Calculated properties

compound	space group	system	theory	density of states N(E) averaged over approximately EF ± 0.4 eV [states/eV per atom]
Pd₂Ni₃GeSi₃	Amm2	neutral Si antisite on the Pd site, 36-atom cell	DFT-PBEsol	0.384